Computed values

Q: What does TASK give for C interstitial near the 4H-SiC(11-20)/nitrided SiO<sub>2</sub> interface (0.1 Å into amorphous SiO<sub>2</sub> from interface 2, bonded to 1 H + 1 N + 1 Si at charge +2 and to 1 O + 2 Si at charge -2) (remark: one site in one model; includes a wider rearrangement of the stack; its rebonding leaves an atom further out short of a bond; the defect moves or rebonds away from this site; the same calculation in HSE06 missed its lab check)?
A: The U_eff = E(q+1) + E(q−1) − 2E(q) at q = 0 is 3.62 eV.